We ran HISS on interstitial chlorine in amorphous indium gallium zinc oxide (In:Ga:Zn = 2:2:1) (site where the -1 charge state is a chloride anion, Cl coordinated to one Ga at 2.30 Å and two In at 2.64 and 2.80 Å, E$_F$ at the conduction band edge, with respect to 1/2 Cl$_2$) (remark: a learned potential made the glass; not checked against measurements; one site in one model) and found that its defect formation energy, q = -1 is -1.37 eV. We ran HSE06 on interstitial O$_2$ in low-density a-InGaZnO$_4$ (5.53 g/cm³) (void-adjacent site where it sits as triplet O$_2$ in charge state 0, neither O bonded to a metal, E$_F$ at the CBM, relative to O$_2$ gas) (remark: a learned potential made the glass; not checked against measurements, and a related check on crystals missed; without dispersion; one site in one model) and found that its defect formation energy, q = 0 is 0.22 eV, its defect formation energy, q = -1 is 0.04 eV and its defect formation energy, q = -2 is 0.22 eV. When self-trapped holes (peroxide, charge state +2) in amorphous In-Zn-O (In:Zn = 1:2) (on atoms within a few Å of an O site at the top of the valence band, originally bonded to Zn at 1.99 Å, In at 2.12 Å, In at 2.41 Å, Zn at 2.49 Å, Fermi level at the conduction band minimum, against the perfect film) is calculated with HISS (remark: a learned potential made the glass; not checked against measurements, and a related check on crystals missed; one site in one model), the defect formation energy, q = +2 is 3.57 eV. When NiCl adsorbed on Al/Ni-terminated NiAl(110) precovered with 7.5 AlCl per nm² (0.94 nm² cell) is calculated with r²SCAN+rVV10//rev-vdW-DF2 (remark: the same calculation in rev-vdW-DF2 missed its lab check on clean surfaces; the layer rearranges into a higher form than its reference, and a lower one may exist), the formation energy w.r.t. Ni(s) + HCl(g) + H$_2$(g) is 0.25 eV and the adsorption energy relative to that on the clean surface (positive = destabilized) is 0.64 eV. We ran r²SCAN+rVV10//rev-vdW-DF2 on additional H adatom on Rh(111) already carrying 12.7 H atoms/nm² (in-plane cell area 1.57 nm²) (remark: the same calculation in rev-vdW-DF2 missed its lab check on clean surfaces; the slab's lower magnetic state isn't used) and found that its ΔE$_f$ (vs. H$_2$(g)) is -0.59 eV. We ran HSE06 (relaxed in HSE06) on interstitial N$_2$ in amorphous In-Ga-O (In:Ga = 3:1) (site: beside a void, form at q = 0: N$_2$ molecule, metal bonds: In at 2.41 Å on the first N, none on the second N, E$_C$ − E$_F$ = 0 eV, reference: N$_2$(g)) (remark: a learned potential made the glass; not checked against measurements; without dispersion; one site in one model) and found that its defect formation energy, q = 0 is 1.87 eV. When Al(N(CH3)2)Cl adsorbed on Al-terminated θ-CuAl2(001) is calculated with optB88-vdW//rev-vdW-DF2 (remark: the same calculation in rev-vdW-DF2 missed its lab check), the formation energy referenced to solid Al and gas-phase CH$_4$, NH$_3$, HCl and H$_2$ is -1.52 eV. When a substitutional nitrogen impurity (N_O) in amorphous In-Ga-Zn-O of composition In:Ga:Zn = 1:2:1 (O site originally coordinated by two Ga (1.84, 1.93 Å), In (2.10 Å) and Zn (2.30 Å), E$_F$ at the CBM, referenced to ½N$_2$ and ½O$_2$) is calculated with HSE06 (remark: a learned potential made the glass; not checked against measurements, and a related check on crystals missed; one site in one model), the defect formation energy, q = +1 is 5.15 eV and the defect formation energy, q = -1 is 3.03 eV. We ran HSE06 on an O vacancy near the interface of amorphous HfO2 on amorphous InGaZn4O7 (5.5 Å into the amorphous HfO2 from interface 2, at a site bonded to 4 Hf, Fermi level at the VBM of amorphous InGaZn4O7, against O2 molecules) (remark: one site in one model; not checked against measurements) and found that its formation energy (q = 0) is 6.05 eV. We ran r²SCAN+rVV10//rev-vdW-DF2 on cyclo[C(CHCH)CHCHCHCH] adsorbed on Ni(111) (remark: the same calculation in rev-vdW-DF2 missed its lab check) and found that its E$_f$ (vs. CH$_4$(g), H$_2$(g)) is 7.14 eV. When the C2 adsorbate on the Co/Si-terminated CoSi(100) slab with a pre-existing Si adlayer of 13.7 atoms nm⁻² (in-plane cell area 1.17 nm²) is calculated with RPBE//rev-vdW-DF2 (remark: the same calculation in rev-vdW-DF2 missed its lab check on clean surfaces; the surface itself rearranges; the layer rearranges into a higher form than its reference, and a lower one may exist), the E$_f$ (vs. CH$_4$(g), H$_2$(g)) is 4.83 eV and the adsorption energy relative to that on the clean surface (positive = destabilized) is 0.30 eV. When interstitial O$_2$ in amorphous Ga-Zn-O (Ga:Zn = 5:1) (located by a void, where at net charge 0 it sits as triplet molecular O$_2$, one end forming a 2.46 Å Zn–O bond and the other O free of metal bonds, electron chemical potential at the CBM, referred to gaseous O$_2$) is calculated with DD-PBE0 (remark: a learned potential made the glass; not checked against measurements, and a related check on crystals missed; without dispersion; one site in one model), the defect formation energy, q = 0 is 1.66 eV, the defect formation energy, q = -1 is -0.01 eV and the defect formation energy, q = -2 is -1.60 eV. When adsorbed SiH on the Ru/Si-terminated (110) surface of CsCl-type RuSi is calculated with rev-vdW-DF2 (remark: this method missed its lab check), the E$_f$ (vs. SiH$_4$(g), H$_2$(g)) is -0.48 eV. When Mo(CH2CHCH2)(CO)2 adsorbed on Mo(321) is calculated with rev-vdW-DF2 (remark: this method missed its lab check), the formation energy referenced to solid Mo and gas-phase CH$_4$, H$_2$O and H$_2$ is 2.27 eV. When an interstitial O$_2$ molecule in amorphous In-Ga-Zn oxide (In:Ga:Zn = 3:2:1) (located by a void, where at net charge 0 it sits as triplet molecular O$_2$, one end forming a 2.50 Å In–O bond and the other O free of metal bonds, electron chemical potential at the CBM, referred to gaseous O$_2$) is calculated with HSE06 (relaxed in HSE06) (remark: a learned potential made the glass; not checked against measurements, and a related check on crystals missed; without dispersion; one site in one model), the defect formation energy, q = -1 is 0.58 eV and the defect formation energy, q = -2 is 0.10 eV. We ran RPBE//rev-vdW-DF2 on Rh(CH3C(O)CHC(CH2)O)(acac)2 adsorbed on Si-terminated MnP-type RhSi(011) (axes b < a < c) (acac: acetylacetonate) (remark: the same calculation in rev-vdW-DF2 missed its lab check) and found that its formation energy referenced to solid Rh and gas-phase CH$_4$, H$_2$O and H$_2$ is 19.33 eV. When interstitial H near the interface of amorphous SiO2 on amorphous InGaZnO4 (3.5 Å into the amorphous InGaZnO4 from interface 1, bonded to 1 O at charge +1, bonded to 1 Ga at charge -1, Fermi level at the VBM of amorphous InGaZnO4, against H2 molecules) is calculated with r2SCAN (remark: one site in one model; not checked against measurements), the formation energy (q = +1) is -2.40 eV. We ran r2SCAN on interstitial O in amorphous In-Ga-Zn oxide (In:Ga:Zn = 2:1:3) (at a site where it rests at charge 0 as a peroxide ion, with O bonded to In at 2.09 Å, In at 2.19 Å, and O bonded to In at 2.20 Å, Zn at 2.24 Å, Fermi level at the conduction band minimum, against ½O2) (remark: a learned potential made the glass; not checked against measurements, and a related check on crystals missed; a single hole may be bound too weakly; one site in one model) and found that its defect formation energy, q = -1 is 0.03 eV. We ran HISS on interstitial oxygen in amorphous indium gallium zinc oxide (In:Ga:Zn = 1:4:1) (at a site where it rests at charge 0 as a peroxide ion, with O bonded to Zn at 1.96 Å, Ga at 2.08 Å, and O bonded to Ga at 1.88 Å, Zn at 2.08 Å, Fermi level at the conduction band minimum, against ½O2) (remark: a learned potential made the glass; not checked against measurements, and a related check on crystals missed; one site in one model) and found that its defect formation energy, q = 0 is 0.56 eV and its defect formation energy, q = -2 is -1.88 eV. We ran r2SCAN on an N vacancy near the interface of Si$_3$N$_4$ on the polar faces of Al$_{0.25}$Ga$_{0.75}$N (1.8 Å deep in a-Si$_3$N$_4$ on N-face Al$_{0.25}$Ga$_{0.75}$N (000$\bar{1}$), interface 2, 3 Si neighbours, Fermi level at the Al$_{0.25}$Ga$_{0.75}$N valence-band maximum, chemical potential from the N$_2$ molecule) (remark: one site in one model; not checked against measurements) and found that its formation energy (q = +3) is -0.87 eV, its formation energy (q = +2) is -0.26 eV, its formation energy (q = +1) is 1.07 eV and its formation energy (q = -1) is 5.03 eV. We ran r²SCAN+rVV10//rev-vdW-DF2 on CH$_3$CCHC on Al/Ir-terminated IrAl(110) (remark: the same calculation in rev-vdW-DF2 missed its lab check) and found that its E$_f$ (vs. CH$_4$(g), H$_2$(g)) is 5.05 eV. We ran rev-vdW-DF2 on CH$_3$C(C)CH adsorbed on the Al-terminated (110) surface of γ-TiAl (remark: this method missed its lab check) and found that its E$_f$ (vs. CH$_4$(g), H$_2$(g)) is 3.69 eV. We ran RPBE//rev-vdW-DF2 on CCHCHCHC(ads) on Co(0001) (remark: the same calculation in rev-vdW-DF2 missed its lab check) and found that its E$_f$ (vs. CH$_4$(g), H$_2$(g)) is 6.75 eV. When a substitutional nitrogen impurity (N_O) in amorphous In-Ga-Zn-O of composition In:Ga:Zn = 4:1:1 (O position, pre-defect bond distances (Å): 1.98 (Ga), 2.05 (Zn), 2.11 (In), 2.21 (In), E$_C$ − E$_F$ = 0, ref. ½N$_2$ and ½O$_2$) is calculated with HSE06 (relaxed in HSE06) (remark: a learned potential made the glass; not checked against measurements, and a related check on crystals missed; one site in one model; may include the glass's own relaxation; includes a lasting rearrangement of the glass), the defect formation energy, q = +1 is 5.07 eV.